First-principles data

MeSH adsorbed on bare Ir(111) (molecularly adsorbed at 0.98 per nm²) was studied in RPBE, where its shortest bond from adsorbate S to surface Ir equals 2.35 Å.